Calculations on the reaction CF3C(O)O* → CF3CO* + O* on Ir(111) with r2SCAN+rVV10//rev-vdW-DF2 (remark: not checked against measurements) yield a reaction energy for separately adsorbed reactants and products of 0.30 eV. Calculations on a surface Ru atom (bonded to 9 Ru, and to Cl of the adsorbate; level with the adsorbate-free surface's top heavy atom; one of 6 alike) beside reacted SOCl2 (split into OS (on Ru) and 2 × Cl (on Ru)) on clean (0001) surface of ruthenium (θ = 0.99 nm⁻²) with r2SCAN on r2SCAN+rVV10 geometries (remark: other products may be lower) yield a ground-state q$_{Bader}$(Ru) of 0.08 e, a Bader charge on Ru in the core-hole state, including the charge of the hole of -0.20 e and a spread of the Ru 3d5/2 initial-state shifts across like atoms (highest minus lowest) of 0.06 eV.